DFT (r2SCAN) gives La in dilute solid solution in tungsten digermanide (#62) (remark: it replaces W) an enthalpy of solution at saturation of 4.68 eV and a volume change of the host lattice of 23.6 Å³ per solute atom.